Computed values

When Ga2Ti in P6/mmm, hexagonal is calculated with WC, the mean density of states in a window of roughly ±0.2 eV centred on E_F is 0.933 states/eV per atom, the average Fermi velocity is 2.615 10⁵ m/s and the largest atomic spin magnetic moment is 0.000 μ_B.